Simulation summary

InP (P4_2/mnm) by PBEsol -> Debye temperature from elastic constants 242.1 K [experimental value: InP (zincblende, F-43m): Debye temperature 321 K (300 K)]
NiSn (P63/mmc) by HSE06 -> electronic density of states near the Fermi level (within about 0.2 eV) 0.391 states/eV per atom, mean magnitude of the group velocity on the Fermi surface 9.514 10⁵ m/s